Calculated properties

rev-vdW-DF2 gives adsorbed Mo(NH2)(HI)I on β-phase Mo2N(001) with a mixed Mo–N termination (remark: some starts fell apart, so it may be short-lived) an intra-adsorbate N–H bond length of 1.03 Å.